r²SCAN+rVV10 predicts that a surface Si atom (bonded to 4 Ni and Si, and to C of the adsorbate; level with the adsorbate-free surface's top heavy atom) beside intact adsorbed CF3COOH on NiSi(010) (clean surface, Pnma indexing, b = shortest axis) (surface coverage 0.89 nm⁻²) (remark: the thin slab distorts; the surface is metastable, as it has a lower form; at best metastable, as a reacted form is lower) has a d_min(Si–Ni) of 2.31 Å, a Si-Ni bond length (max) of 2.38 Å, a bond distance R(Si–Si) of 2.53 Å and a d(Si–C_ads) of 2.00 Å.